RhAlK₂SeS₃ (space group Cm) (1 + 1 superlattice) was studied in PBEsol, where its θD from the mean sound velocity equals 370.0 K.
CoAgPtNiAl4 (space group Pmmm) (1 + 1 superlattice) was studied in MACE-MPA-0 (machine-learned potential), where its θD from the mean sound velocity equals 361.5 K.
CoTaTi (space group Fmmm) was studied in EAM (force field), where its θD from the mean sound velocity equals 251.9 K.
Within SevenNet-0 (machine-learned potential), NiCo₂ (space group Pnma) is found to have a θD from the mean sound velocity of 404.1 K.